DFT results

Calculations on a bilayer with AlOCl on top of GaGeTe with r2SCAN+rVV10 with HSE06 band edges (remark: this method failed a lab check: barrier for holes) yield a hole barrier from the lower sheet into the upper of 3.61 eV.